Calculated properties

With r²SCAN+rVV10, we obtain for O-adsorbed Ru(10-10) (θ = 26.2 O/nm², initially adsorbate-free surface) (lateral cell area of 0.92 nm²) (remark: a rebuilt layer, which a real surface needn't reach; from a provisional projection; r2SCAN+rVV10's magnetism here may be an artefact) a mean ICOHP of the intact back bonds to Ru before the modification (lifted surface Ru bonded to 5 O of the added atoms) of -1.75 eV and a mean ICOHP of the intact back bonds to Ru after the modification (lifted surface Ru bonded to 5 O of the added atoms) of -0.03 eV. Calculations on N-covered RuAl(110) at a coverage of 16.0 N atoms/nm², starting from the clean surface (lateral cell area of 1.00 nm²) with r²SCAN+rVV10 (remark: a rebuilt layer, which a real surface needn't reach; from a provisional projection; r2SCAN+rVV10's magnetism here may be an artefact) yield a mean ICOHP of the intact back bonds to Ru before the modification (lifted surface Al bonded to 3 N of the added atoms) of -2.08 eV and a mean ICOHP of the intact back bonds to Ru after the modification (lifted surface Al bonded to 3 N of the added atoms) of -0.70 eV.